{"compound": "formation of GeHF₂(GeH₃) and H₂ from HF and GeH₂F(GeH₃) in aqueous solution", "system": "undissociated solutes at 1 mol L⁻¹ in pure water, no explicit solvent molecules", "method": "ωB97M-V/C-PCM//B3LYP-D4", "remark": "checked against only a few measurements", "ΔG at 25 °C [kJ mol⁻¹]": -42.2}